Formula, Symmetry, Method, Volumetric mass density [g/cm³], Mean nearest-neighbour distance [angstrom], Unit-cell parameter a [angstrom], Cell parameter along the c axis [angstrom], Average distance from the Zn site to its 6 nearest neighbors [angstrom]
PbZnTe2, R-3m, DFT-PBEsol, 7.931, 2.952, 4.236, 21.33, 2.872